With rVV10, we obtain for the indium aluminum selenide InAl3Se4 in P63mc (at 4.5 gigapascals) a wavenumber of the lowest-lying optical phonon at the Brillouin zone centre (negative if imaginary) of 19.41 1/cm.
With MACE-MPA-0 (machine-learned potential), we obtain for Pb3SnSe3Te in R3m a wavenumber of the lowest-lying optical phonon at the Brillouin zone centre (negative if imaginary) of 26.48 1/cm.